Cu3O4 (copper oxide) (space group Pm-3n, No. 223) / DFT-PBE / B0 157 GPa
Bi2ScGaO6 (bismuth scandium gallium oxide) (space group Cm, No. 8) / vdW-DF3-opt2 / net magnetic moment μ 0.00 μ_B/atom